Computed values

Q: What does r²SCAN+SOC give for BaSr2In3 (P4/mmm, No. 123)?
A: The N(E) within ~0.2 eV of E_F is 0.612 states/eV per atom.

Q: What does r²SCAN give for GeCr2VSe4S2 (P1, No. 1)?
A: The net spin moment is 0.8 μ_B/atom.

Task: estimate the r²SCAN result for TaNbW2 (Fm-3m).
Answer: volume 17 Å3/atom

Task: estimate the r²SCAN result for the (110) surface of RhInBi (F-43m) (16.0 Å film).
Answer: computed E_gap 0.0 eV

Task: estimate the r²SCAN+D3(BJ) result for the (010) surface of MgZn3O4 (P21/m) (7.5 Å film).
Answer: electron affinity 4.2 eV

Task: estimate the BEEF-vdW result for the LaZnPO (100) surface (P4/nmm, No. 129) (12.0 Å thick film).
Answer: ionization potential 4.1 eV

Task: estimate the r²SCAN result for Au substituting for Pd (AuPd) in PdAl2 (Pnma, No. 62) (1-in-8 replacement).
Answer: N(E) within ~0.4 eV of E_F 0.220 states/eV per atom

Task: estimate the HSE06 result for a neutral Pd monovacancy (VPd) (site 3 of 3) in Ca2Pd4AlGe3 (P-4m2, No. 115) (30-atom host supercell).
Answer: N(E) within ~0.4 eV of E_F 0.410 states/eV per atom

Task: estimate the HSE06 result for Cd substituting for Ag (CdAg) in ScPd9Ag2 (P4/mmm, No. 123) (1-in-8 replacement) (remark: doubtful: it includes the strain energy of another functional's geometry).
Answer: substitution energy E_sub -1.3 eV

Q: What does r²SCAN give for Cr substituting for Ni (CrNi) in Ni3Si (Pm-3m, No. 221) (1-in-24 replacement)?
A: The N(E) within ~0.4 eV of E_F is 0.516 states/eV per atom, the spin polarization P close to the Fermi level is -10.61 %, the net magnetic moment of the simulation cell (spin only) is 5.29 μB and the largest atomic spin magnetic moment is 2.761 μB.

Q: What does rev-vdW-DF2 give for Bi substituting for Ge (BiGe) in thortveitite-type Sc2Ge2O7 (1-in-6 replacement)?
A: The net magnetic moment of the simulation cell (spin only) is 0.999 μB and the largest atomic spin magnetic moment is 0.197 μB.

Q: What does PBEsol give for Ag2Al2S3Te (C2, No. 5)?
A: The electron band mass is 0.19 m0.

Q: What does HSE06 give for a neutral Pd monovacancy (VPd) (next to 4 Al and 8 Pd) in Pd5Au2Al (I4/mmm, No. 139) (32 atoms per supercell, pure elements as reference) (remark: doubtful: it includes the strain energy of another functional's geometry)?
A: The defect formation energy is 1.0 eV.

Task: estimate the LDA result for a (11-20)-oriented film of CdInSbSe (about 9 Å thick, orientation given in the ordered crystal's axes, with bismuth in place of the outermost antimony).
Answer: electron affinity 4.0 eV

Q: What does r²SCAN+D3(BJ) give for a neutral Rh monovacancy (VRh) (11-fold site) in Mg5Rh4Ga2 (P-1, No. 2) (33-atom host supercell)?
A: The N(E) within ~0.4 eV of E_F is 0.274 states/eV per atom.

Task: estimate the rev-vdW-DF2 result for a two-dimensional (2D) nanosheet of ZrTiS4 (P2/m, No. 10) (1-layer slab).
Answer: cleavage energy 0.4 J/m2